DFT results

We ran DFT (r2SCAN) on Ba5CaIr4O18 in P1 and found that its ρ is 7.31 g/cm3, its formation energy with respect to competing phases is 40 meV per atom and its E_coh is 5.16 eV per atom.